Computed values

Formula & Symmetry & Functional & Valence-band spin splitting [meV] & Spin-splitting parameter α of the valence band [eV Å] & Conduction-band spin splitting [meV] & Conduction-band spin-splitting coefficient α [eV Å] \\
\hline
Ge3AsP2 & C2/m, no. 12 & r2SCAN + SOC & 0.00 & 0.00 & 0.00 & 0.00 \\